Ca2SrAl2As4 (C2/m) | PBEsol | electronic DOS in a window of about ±0.2 eV centered on the Fermi energy 0.026 states/eV per atom
RbAlP (C2/m), +1.6% uniaxial strain along [010] | HSE06 | calculated E_g (direct) 1.552 eV | harmonic average of the effective mass of holes over crystal directions 0.461 m0 | energy relative to the unstrained structure 1.355 meV atom⁻¹ | uniaxial stress (tension positive) 1.046 GPa
Ru3IrCo3 (R3m) | MACE-MPA-0 (machine-learned potential) | Voigt–Reuss–Hill shear modulus 152.3 GPa | Young's modulus E in the Hill approximation 384.3 GPa | elastic stiffness coefficient c11 533.1 GPa | elastic stiffness coefficient c12 186.6 GPa | elastic stiffness coefficient c13 132.2 GPa | elastic stiffness coefficient c33 462.7 GPa
BaRhO6Br (P312) | r²SCAN (remark: doubtful: two programs disagree under PBEsol) | formation enthalpy -0.95 eV/atom
MnB (I4_1/amd) | HSE06 (remark: doubtful) | formation enthalpy -0.08 eV/atom [experimental value: MnB (Pnma): formation enthalpy = -75.3 kJ/mol (298 K)]
Cu2BiInSe4 (I-42m) | r²SCAN | optical transition energy (median) 3.196 eV
IrPd3 (Pm-3m) | HSE12s | calculated bandgap 0.00 eV
Mn2NbS4 (C2/m) | SevenNet-0 (machine-learned potential) | Voigt–Reuss–Hill shear modulus 34.84 GPa | Young's modulus E in the Hill approximation 92.38 GPa | Poisson's ratio (Hill) 0.326 | aggregate compressional wave velocity V_P 5.212 km s⁻¹ | aggregate shear-wave velocity V_S 2.650 km s⁻¹ | Debye temperature from elastic wave velocities 352.1 K